DFT results

bare (001) surface of monoclinic HfO$_{2}$, surface Hf atom (bonded to 4 O and 2 H; 0.8 Å below the adsorbate-free surface's top heavy atom) beside reacted Si2H6 (split into H5Si2 (on Hf and O) and H (on Hf)), coverage 0.95 per nm² / HSE06 ΔSCF on r²SCAN+rVV10 geometries (remark: its lab check passed, but had no case like this; the surface is metastable, as it has a lower form; its calibration, in a metal, may not carry over; other products may be lower; less sure for a transition metal in a compound) / Hf 4f7/2 core-level binding energy (CLBE, from the surface's pre-adsorption vacuum level, aligned to one measured peak): 21.93 eV